Computed values

When CrSn2 (P6_222) ((0001)-plane biaxial strain: +1.5%) is calculated with DFT (PBEsol), the net spin moment is 0.83 Bohr magnetons per atom.